| formula | system | theory | remark | switching barrier [meV per formula unit] |
|---|---|---|---|---|
| Pca2₁ Hf₀.₅Zr₀.₅O₂ with 6.25% Ti on the cation sites | stress-free cell, one SQS of composition Hf₁₅Zr₁₅Ti₂O₆₄, uniform +P to -P reversal, polar ↔ spacer layers | DFT (LDA) | not checked against measurements; another path to the same state is lower | 122.7 |